Computed values

Task: estimate the GGA-PBE result for InAlS3 (C2/m).
Answer: formation enthalpy -0.74 eV atom⁻¹

Q: What does GGA-PBE give for monoclinic O8 Ru1 Ta2 Ti1 (#10)?
A: The formation enthalpy is -2.41 eV atom⁻¹.

Q: What does GGA-PBE give for orthorhombic Nb1 Si1 Ta1 (#46) (remark: doubtful: it includes the strain energy of another functional's geometry)?
A: The formation enthalpy is -0.58 eV atom⁻¹.

Q: What does GGA-PBE give for tetragonal C1 N1 Nb1 Zr1 (#123)?
A: The formation enthalpy is -1.05 eV atom⁻¹.